Simulation summary

- gas-phase dissociative ionization e⁻ + AlMe2(nBu) → AlMe(nBu) + CH3⁺ + 2 e⁻: B2GP-PLYP-D3(BJ)//ωB97X-D3(BJ) (remark: not checked against measurements) thermochemical threshold energy at 0 K 13.24 eV
- gas-phase DEA reaction MoH2Cl + e⁻ → MoHCl⁻ + H: ωB97M-V//ωB97X-D3(BJ) (remark: not checked against measurements) thermochemical threshold energy at 0 K 0.71 eV
- gas-phase dissociative ionization e⁻ + Ta(NtBu)(OH)3 → Ta(OH)3⁺ + NtBu + 2 e⁻: r²SCAN-D4//ωB97X-D3(BJ) (remark: not checked against measurements) thermochemical threshold energy at 0 K 12.03 eV
- ion-pair production in the gas phase (e + CuF(OH) → Cu(OH)⁺ + F⁻ + e): ωB97M-V//ωB97X-D3(BJ) (remark: not checked against measurements) thermochemical threshold energy at 0 K 9.74 eV
- gas-phase dissociative ionization e⁻ + Se(SMe)2 → Se(SMe)⁺ + SMe + 2 e⁻: B2GP-PLYP-D3(BJ)//ωB97X-D3(BJ) (remark: not checked against measurements) thermochemical threshold energy at 0 K 10.53 eV
- dissociative ionization of gas-phase HfH2F by electron impact to give HfHF⁺ + H + 2e⁻: PBE0-D3(BJ)//ωB97X-D3(BJ) (remark: not checked against measurements; a structure keeps a stray imaginary mode) thermochemical threshold energy at 0 K 10.28 eV
- gas-phase dissociative ionization e⁻ + MoO2(OEt) → MoO2⁺ + OEt + 2 e⁻: PBE0-D3(BJ)//ωB97X-D3(BJ) (remark: not checked against measurements; a structure keeps a stray imaginary mode) thermochemical threshold energy at 0 K 12.99 eV
- the gas-phase dissociative ionization e⁻ + Zr(CH2SiMe3)Cl3 → ZrCl3⁺ + CH2SiMe3 + 2 e⁻: PBE0-D3(BJ)//ωB97X-D3(BJ) (remark: not checked against measurements) thermochemical threshold energy at 0 K 10.95 eV
- gas-phase dissociative electron attachment e⁻ + GaMe2(OiPr) → GaMe2⁻ + OiPr: PBE0-D3(BJ)//ωB97X-D3(BJ) (remark: not checked against measurements) thermochemical threshold energy at 0 K 3.06 eV
- gas-phase dissociative electron attachment e⁻ + AlCl2(dmae) → AlCl(dmae) + Cl⁻, dmae: 2-dimethylaminoethoxo: r²SCAN-D4//ωB97X-D3(BJ) (remark: not checked against measurements) thermochemical threshold energy at 0 K 1.74 eV
- ionizing electron–Pb(OH) collision yielding OH⁺ + Pb + 2e in the gas phase: r²SCAN-D4//ωB97X-D3(BJ) (remark: not checked against measurements; an atom's spin-orbit lowering may be too small) thermochemical threshold energy at 0 K 15.83 eV
- the gas-phase ion-pair formation e⁻ + WOBr → WBr⁺ + O⁻ + e⁻: r²SCAN-D4//ωB97X-D3(BJ) (remark: not checked against measurements) thermochemical threshold energy at 0 K 14.00 eV
- gas-phase ion-pair formation e⁻ + InBr3(OMe2) → InBr2(OMe2)⁺ + Br⁻ + e⁻: ωB97M-V//ωB97X-D3(BJ) (remark: not checked against measurements) thermochemical threshold energy at 0 K 6.89 eV
- gas-phase dissociative ionization e⁻ + C5Me5H → C5Me5⁺ + H + 2 e⁻, parent molecule: pentamethylcyclopentadiene: r²SCAN-D4//ωB97X-D3(BJ) thermochemical threshold energy at 0 K 9.66 eV
- gas-phase dissociative electron attachment e⁻ + Zr(NHMe)4 → Zr(NHMe)3⁻ + NHMe: ωB97M-V//ωB97X-D3(BJ) (remark: not checked against measurements) thermochemical threshold energy at 0 K 3.84 eV
- electron-impact polar dissociation of Te(CF3) gas to Te⁻ + CF3⁺: ωB97M-V//ωB97X-D3(BJ) (remark: not checked against measurements) thermochemical threshold energy at 0 K 9.22 eV
- the gas-phase dissociative electron attachment e⁻ + ReO(NH2) → ReO⁻ + NH2: CCSD(T)//ωB97X-D3(BJ) (remark: not checked against measurements; some of this molecule's thresholds have a large triples correction) thermochemical threshold energy at 0 K 2.56 eV
- dissociative ionization of gas-phase CFClI by electron impact to give CFI⁺ + Cl + 2e⁻: PBE0-D3(BJ)//ωB97X-D3(BJ) (remark: not checked against measurements) thermochemical threshold energy at 0 K 12.11 eV
- the gas-phase dissociative electron attachment e⁻ + CrOBr → CrO + Br⁻: ωB97M-V//ωB97X-D3(BJ) (remark: not checked against measurements) thermochemical threshold energy at 0 K 0.42 eV
- the gas-phase dissociative ionization e⁻ + GaH3(C2H4) → GaH2(C2H4) + H⁺ + 2 e⁻: CCSD(T)//ωB97X-D3(BJ) (remark: not checked against measurements) thermochemical threshold energy at 0 K 16.62 eV
- the gas-phase dissociative ionization e⁻ + CF3COOH → CF3CO + OH⁺ + 2 e⁻, parent molecule: trifluoroacetic acid: CCSD(T)//ωB97X-D3(BJ) thermochemical threshold energy at 0 K 17.56 eV
- gas-phase dissociative ionization e⁻ + TeMeCl → TeMe⁺ + Cl + 2 e⁻: CCSD(T)//ωB97X-D3(BJ) (remark: not checked against measurements) thermochemical threshold energy at 0 K 10.92 eV
- loss of Cl⁻ from CCl2Br2 on gas-phase electron attachment to leave neutral CClBr2: CCSD(T)//ωB97X-D3(BJ) (remark: not checked against measurements) thermochemical threshold energy at 0 K -0.63 eV
- the gas-phase dissociative ionization e⁻ + SnF4(OH2) → SnF4 + H2O⁺ + 2 e⁻: B2GP-PLYP-D3(BJ)//ωB97X-D3(BJ) (remark: not checked against measurements) thermochemical threshold energy at 0 K 13.17 eV
- gas-phase dissociative electron attachment e⁻ + SiMe3(OAc) → SiMe2(OAc)⁻ (rearranged) + CH3: ωB97M-V//ωB97X-D3(BJ) (remark: not checked against measurements) thermochemical threshold energy at 0 K 2.67 eV
- the gas-phase dissociative ionization e⁻ + SiF4(PMe3) → SiF4⁺ + PMe3 + 2 e⁻: PBE0-D3(BJ)//ωB97X-D3(BJ) (remark: not checked against measurements) thermochemical threshold energy at 0 K 15.27 eV
- the gas-phase dissociative ionization e⁻ + GaCl3(C2H4) → GaCl2(C2H4)⁺ + Cl + 2 e⁻: B2GP-PLYP-D3(BJ)//ωB97X-D3(BJ) (remark: not checked against measurements) thermochemical threshold energy at 0 K 11.20 eV
- gas-phase dissociative ionization e⁻ + Si(nPr)Cl3 → Si(nPr)Cl2⁺ + Cl + 2 e⁻: PBE0-D3(BJ)//ωB97X-D3(BJ) (remark: not checked against measurements) thermochemical threshold energy at 0 K 11.73 eV
- gas-phase dissociative ionization e⁻ + InH2(tBu) → InH(tBu) + H⁺ + 2 e⁻: CCSD(T)//ωB97X-D3(BJ) (remark: not checked against measurements) thermochemical threshold energy at 0 K 16.55 eV
- the gas-phase dissociative electron attachment e⁻ + CHF2CF2CHF2 → CHF2CFCHF2 + F⁻, parent molecule: 1,1,2,2,3,3-hexafluoropropane: B2GP-PLYP-D3(BJ)//ωB97X-D3(BJ) (remark: not checked against measurements) thermochemical threshold energy at 0 K 1.56 eV
- S⁻ formation from gas-phase MnS by electron attachment with loss of atomic Mn: CCSD(T)//ωB97X-D3(BJ) (remark: not checked against measurements) thermochemical threshold energy at 0 K 0.77 eV
- gas-phase dissociative ionization e⁻ + SnEt3 → SnEt2⁺ + C2H5 + 2 e⁻: ωB97M-V//ωB97X-D3(BJ) (remark: not checked against measurements) thermochemical threshold energy at 0 K 8.90 eV